Computed values

Within PBE+D3(BJ), neutral V(Ga) in InGaO3 [R3c] (40-atom cell, μ_i = μ_i(pure element)) (remark: doubtful: it includes the strain energy of another functional's geometry) is found to have a formation energy E_f of 8.72 eV.